## TiN (Fm-3m), in tension along [210], other stresses relaxed
DFT-r2SCAN results
remark: past the first instability in r2SCAN
distance between the Ti-N neighbours that the load stretches most (at 12.5% tensile strain): 2.328 Å
distance between the Ti-N neighbours that the load stretches most (at 15% tensile strain): 2.380 Å
distance between the Ti-N neighbours that the load stretches most (at 17.5% tensile strain): 2.433 Å
distance between the Ti-N neighbours that the load stretches most (at 20% tensile strain): 2.491 Å